formula	space group	case	theory	remark	highest optical phonon frequency at Γ [cm⁻¹]
rhombohedral Hg7Se6Te	R3m, no. 160	-	Stillinger-Weber (force field)	without LO-TO splitting	214
Cu2Ge3	P63/mmc	-	PET-OMAD-S (machine-learned potential)	without LO-TO splitting	241
rhombohedral At3P	R-3, no. 148	-	vdW-DF2	doubtful: it relaxed to a cell whose proportions differ from the given one's by over 8%; without LO-TO splitting	235
triclinic C4H5N3O2	P1, no. 1	at a pressure of 4.5 GPa	r2SCAN+D3(BJ)	without LO-TO splitting	3272
tetragonal B2Fe2Pt	P4/mbm, no. 127	-	SevenNet-0 (machine-learned potential)	doubtful: it relaxed to a cell whose proportions differ from the given one's by over 8%; without LO-TO splitting	675
InScB2N4	P3m1	-	r2SCAN	without LO-TO splitting	1194
orthorhombic Al2MoTi3	Cmmm, no. 65	-	SevenNet-l3i5 (machine-learned potential)	without LO-TO splitting	328
trigonal Hf3S2Se6Ti	P3m1, no. 156	-	MACE-MPA-0+D3(BJ) (machine-learned potential)	without LO-TO splitting	313
FePd	R-3m	-	SevenNet-l3i5 (machine-learned potential)	without LO-TO splitting	170
cubic Cu4ZnZr	F-43m, no. 216	-	HSE12	without LO-TO splitting	328
orthorhombic Co3CuNi2	Amm2, no. 38	-	EAM (force field)	without LO-TO splitting	309
tetragonal Ge2MoZr2	P4/mbm, no. 127	-	PBEsol	without LO-TO splitting	300
tetragonal AuMgPdTa	P4mm, no. 99	-	PET-OMat-S (machine-learned potential)	without LO-TO splitting	241
orthorhombic BaMg2N4SrZn2	Amm2, no. 38	-	PET-MAD-S 1.6 (machine-learned potential)	without LO-TO splitting	764
tetragonal Ag2Pb2Y	I4/mmm, no. 139	-	PBEsol	without LO-TO splitting	144
rhombohedral O6PdSb2Sr	R3, no. 146	-	MACE-MPA-0 (machine-learned potential)	without LO-TO splitting	633
tetragonal Ga4SbSe3	I4/mmm, no. 139	-	MACE-MPA-0 (machine-learned potential)	without LO-TO splitting	150
cubic Cr5O12Y3	Ia-3d, no. 230	-	PBEsol	without LO-TO splitting	669
monoclinic O8RbS2V	C2/m, no. 12	-	PET-OMat-S (machine-learned potential)	without LO-TO splitting	1206
tetragonal BaK2O7Ta2	I4/mmm, no. 139	-	LDA	without LO-TO splitting	819
AlB2-type chromium diboride	-	+3% biaxial strain in (0001), no Poisson relaxation	LDA	without LO-TO splitting	834
tetragonal Be2Hg2MgTe5	I-4m2, no. 119	-	PBEsol	without LO-TO splitting	456
tetragonal CoIn8La2	P4/mmm, no. 123	-	PBEsol	without LO-TO splitting	181
monoclinic C28H22O2S4	P2_1/c, no. 14	at a pressure of 1 GPa	r2SCAN+D3(BJ)	without LO-TO splitting	3249